crystal & space group & functional & result \\
\hline
CuPt-ordered GaAlAs2 & R3m & GGA-PBE & maximum zone-centre vibrational frequency of the computational cell 366.2 cm⁻¹ \\
orthorhombic CaCl2 & Pnnm & GGA-PBEsol & maximum zone-centre vibrational frequency of the computational cell 248.5 cm⁻¹ \\
ordered Sc0.5Al0.5N & P-4m2 & GGA-PBE & maximum zone-centre vibrational frequency of the computational cell 650.5 cm⁻¹; mixing energy relative to AlN and ScN in the F-43m structure 106.2 meV per atom \\
lead molybdenum tungsten oxide (Pb4MoWO10) & Cm & SevenNet-0 (machine-learned potential) & maximum zone-centre vibrational frequency of the computational cell 880.4 cm⁻¹; mixing energy relative to Pb2MoO5 and Pb2WO5 in the C2/m structure -0.034 meV per atom \\
CrGe2S3 & Immm & PET-OMat-S (machine-learned potential) & maximum zone-centre vibrational frequency of the computational cell 242.5 cm⁻¹ \\
rock-salt PbSe & - & r2SCAN+SOC & maximum zone-centre vibrational frequency of the computational cell 76.02 cm⁻¹ \\
AgAuHgSiTe4 & I-4 & LDA & maximum zone-centre vibrational frequency of the computational cell 339.1 cm⁻¹; mixing energy relative to Ag2HgSiTe4 and Au2HgSiTe4 in the I-42m structure 1.023 meV per atom \\
AlGaN2 & Cm & MACE-MPA-0 (machine-learned potential) & maximum zone-centre vibrational frequency of the computational cell 699.4 cm⁻¹ \\